Crystal & Symmetry & Theory & Average volume per atom [Å3/atom] \\
\hline
SnW3 & No. 223 & OFR2 & 16.5 \\